NbPtSe2Te2 (space group P-3m1, trigonal) | r2SCAN+rVV10 | crystallographic density Dx 7.930 g/cm³ | mean NN distance 2.659 Å | a 3.714 Å | c lattice constant 12.29 Å | mean Nb-site bond distance (CN = 6) 2.805 Å
Th2NiSnN2As2 (space group P-4m2) | DFT (r2SCAN) | crystallographic density Dx 8.913 g/cm³ | mean NN distance 2.503 Å | a 4.047 Å | c lattice constant 9.322 Å | mean Ni-site bond distance (CN = 8) 2.764 Å
Sc4FeCo3 (space group P4/mmm, tetragonal) | DFT (PBEsol) | crystallographic density Dx 5.909 g/cm³ | mean NN distance 2.648 Å | a 3.071 Å | c lattice constant 12.29 Å | mean Fe-site bond distance (CN = 8) 2.649 Å
Ba3HfZr2Sb6 (space group C2/m) | DFT (r2SCAN) | crystallographic density Dx 6.389 g/cm³ | mean NN distance 3.087 Å | a 7.579 Å | b-axis lattice constant 13.13 Å | c lattice constant 8.251 Å | conventional-cell β 107.8 deg
ordered Mg3Si0.5Ge1.5 (space group Immm, orthorhombic) | DFT (r2SCAN) | crystallographic density Dx 3.338 g/cm³ | mean NN distance 2.650 Å | a 8.072 Å | b-axis lattice constant 9.815 Å | c lattice constant 9.840 Å
Nb7Cr (space group I4/mmm) | DFT (r2SCAN) | crystallographic density Dx 8.492 g/cm³ | mean NN distance 2.795 Å | a 4.591 Å | c lattice constant 13.03 Å | mean first-shell distance at the Nb site 2.949 Å
zinc-blende SiGe (space group F-43m), +1% uniaxial strain along [001] | hybrid DFT (HSE06) | crystallographic density Dx 3.899 g/cm³ | mean NN distance 2.406 Å | min. Ge–1NN distance 2.406 Å | first-shell Ge bond distance (max.) 2.406 Å | mean lateral strain ε_lat -0.245 %
Au5Cd (space group P-62m) | DFT (r2SCAN) (remark: doubtful) | crystallographic density Dx 16.94 g/cm³
NbRuFeIn (space group F-43m, cubic), (001) in-plane biaxial strain of +1.5% | DFT (r2SCAN) | crystallographic density Dx 9.835 g/cm³ | mean NN distance 2.715 Å | min. In–1NN distance 2.715 Å | first-shell In bond distance (max.) 2.715 Å | out-of-plane strain normal to (001) -1.217 %
CrPt2Cu (space group P4/mmm, tetragonal) | DFT (r2SCAN) | crystallographic density Dx 15.19 g/cm³ | mean NN distance 2.659 Å | a 2.765 Å | c lattice constant 7.229 Å | mean Cu-site bond distance (CN = 12) 2.692 Å
PbAg2IrF8 (space group P2/m) | DFT (r2SCAN) | crystallographic density Dx 7.246 g/cm³ | mean NN distance 2.144 Å | a 4.264 Å | b-axis lattice constant 7.567 Å | c lattice constant 5.496 Å | conventional-cell β 97.45 deg
Au2MgSiSeTe3 (space group P1, triclinic) | DFT (PBEsol) | crystallographic density Dx 6.748 g/cm³ | mean NN distance 2.517 Å | a 6.721 Å | b-axis lattice constant 7.117 Å | c lattice constant 9.443 Å | mean first-shell distance at the Mg site 2.788 Å
CrRu6Sn (space group P4/mmm, tetragonal) | DFT (PBEsol) | crystallographic density Dx 11.63 g/cm³ | mean NN distance 2.620 Å | a 3.806 Å | c lattice constant 7.661 Å | mean Ru-site bond distance (CN = 12) 2.698 Å
Hf3Rh4Ni (space group P4/mmm, tetragonal) | DFT (r2SCAN) | crystallographic density Dx 13.17 g/cm³ | mean NN distance 2.736 Å | a 4.391 Å | c lattice constant 6.577 Å | mean Hf-site bond distance (CN = 14) 2.922 Å
Pb3In2Zn2P4 (space group P-3m1) | DFT (r2SCAN) | crystallographic density Dx 7.218 g/cm³ | mean NN distance 2.686 Å | a 4.024 Å | c lattice constant 18.14 Å | mean In-site bond distance (CN = 3) 2.655 Å
MnBr3 (manganese(III) bromide) (space group R-3, rhombohedral), ferromagnetic (0001) planes stacked antiferromagnetically | r2SCAN+rVV10 | crystallographic density Dx 4.449 g/cm³ | mean NN distance 2.542 Å